Computed values

1. H–Bi pair (neutral atoms, isolated), energetically most favorable electronic state identified: scalar-relativistic r2SCAN energy of the next electron configuration found above the lowest at 0.3 Å separation 0.60 eV, energy of the next electron configuration found above the lowest at 0.35 Å separation 0.74 eV, energy of the next electron configuration found above the lowest at 0.4 Å separation 0.82 eV, energy of the next electron configuration found above the lowest at 0.45 Å separation 0.84 eV, energy of the next electron configuration found above the lowest at 0.5 Å separation 0.84 eV, energy of the next electron configuration found above the lowest at 0.6 Å separation 0.94 eV
2. He–O pair (neutral atoms, isolated), energetically most favorable electronic state identified: scalar-relativistic r2SCAN energy of the next electron configuration found above the lowest at 1.2 Å separation 0.65 eV, energy of the next electron configuration found above the lowest at 1.3 Å separation 0.41 eV, energy of the next electron configuration found above the lowest at 1.6 Å separation 0.94 eV, energy of the next electron configuration found above the lowest at 1.8 Å separation 0.47 eV, energy of the next electron configuration found above the lowest at 2 Å separation 0.24 eV, energy of the next electron configuration found above the lowest at 2.2 Å separation 0.12 eV